- CrMoO6 (P4cc): B3LYP calculated band gap 1.1 eV